crystal & space group & case & functional & result \\
\hline
TiPtSi2 & Pmn21 & -3% biaxial strain parallel to (100) & PBE & longest distance from Ti to its first shell of neighbours 3.034 Å; strain normal to the (100) plane 3.506 % \\
ZrTi2VSi4 & Pmmm & P = 20 GPa & PBEsol & longest distance from Ti to its first shell of neighbours 2.824 Å; change in volume -10.52 % \\
WTiO4 & Cmmm & uniaxially strained by -2% along [100] & PBE & longest distance from Ti to its first shell of neighbours 2.024 Å; mean transverse strain 0.417 % \\
titanium monosilicide & Cmmm & +3% biaxial strain parallel to (001) & PBE & longest distance from Ti to its first shell of neighbours 2.874 Å; strain normal to the (001) plane -2.397 % \\
Sr2HfTiO6 & Amm2 & - & PBEsol & longest distance from Ti to its first shell of neighbours 1.918 Å \\
HfTi3Si4 & Pm & +3% biaxial strain parallel to (001) & r²SCAN & longest distance from Ti to its first shell of neighbours 2.813 Å; strain normal to the (001) plane -2.362 % \\
hafnium titanate & Pmmm & uniaxially strained by -1.2% along [100] & r²SCAN & longest distance from Ti to its first shell of neighbours 2.051 Å; mean transverse strain 0.389 % \\
TiNbVN3 & Imm2 & +4.5% biaxial strain parallel to (100) & LDA & longest distance from Ti to its first shell of neighbours 2.202 Å; strain normal to the (100) plane -2.948 % \\
Ba2ZrTiO6 & Pmm2 & +3% biaxial strain parallel to (001) & PBE & longest distance from Ti to its first shell of neighbours 2.137 Å; strain normal to the (001) plane -2.106 % \\
Hf2ZrTiO8 & Pm & uniaxially strained by -0.8% along [010] & PBEsol & longest distance from Ti to its first shell of neighbours 2.276 Å; mean transverse strain 0.208 % \\
TiAl2 & Cmmm & uniaxially strained by +2% along [010] & PBE & longest distance from Ti to its first shell of neighbours 3.053 Å; mean transverse strain -0.427 % \\
titanium(IV) oxide-II & - & uniaxially strained by -3% along [010] & PBE & longest distance from Ti to its first shell of neighbours 2.090 Å; mean transverse strain 0.890 % \\